First-principles data

| compound | symmetry | system | functional | remark | DOS within ~0.4 eV of EF [states/eV per atom] |
|---|---|---|---|---|---|
| hexagonal VN | P6₃/mmc | O_N, 25% O | PBEsol+U | - | 0.465 |
| cubic Fe | Fm3̄m | - | revPBE | doubtful | 1.654 |
| rhombohedral InHg | R3̄m | - | DFT-PBE | - | 0.446 |
| PdSe2 | Pa-3 | neutral Pd vacancy, 24-atom cell | rev-vdW-DF2 | - | 0.571 |
| cubic AlCu₂Ni | F4̄3m | - | DFT-PBEsol | - | 0.406 |
| trigonal SnZrTe₄ | P3̄m1 | - | r2SCAN+D3(BJ) | - | 0.292 |
| monoclinic Sn₂GeC₃Si₄ | Cm | - | DFT-r2SCAN | - | 0.182 |
| triclinic SnSi₅C₄Ge₂ | P1 | - | revTPSS | - | 0.189 |
| trigonal GeSi₄C | P3m1 | V_Si⁰ (next to 1 Ge and 3 Si), 24-atom cell | DFT (LDA) | - | 0.217 |
| FeB-type LaSi | Pnma | neutral Si vacancy, 32-atom cell | DFT-PBEsol | - | 0.870 |
| trigonal NbHf₅C₆ | P3̄m1 | W_Nb, 1 in 4 | DFT-r2SCAN | - | 0.191 |
| TaMoS4 | P-6m2 | neutral Mo vacancy, 24-atom cell | DFT (LDA) | - | 0.689 |
| tetragonal AlLiSi | P4/nmm | - | DFT-r2SCAN | - | 0.118 |
| RuC2 | Pmmn | - | SCAN | - | 0.547 |
| orthorhombic ZrN | Immm | under +3% of biaxial strain in the (110) plane | DFT-PBEsol | - | 0.330 |
| trigonal SnZrSe₃Te | P3m1 | In_Sn, 1 in 4 | PBE+D3(BJ) | - | 0.280 |